Simulation summary

[r²SCAN] tetragonal Cd1 Pb1 Se1 Te1 in P4/nmm, tetragonal: calculated band gap = 0.32 eV
[rVV10] triclinic silver(II) hexafluoroantimonate in P-1, triclinic, (001) in-plane biaxial strain of -1.6% (remark: doubtful: the average over energy may be far from the value at the Fermi level itself, and can even change the other way): density of states within about 0.4 eV of the Fermi level = 0.264 states/eV per atom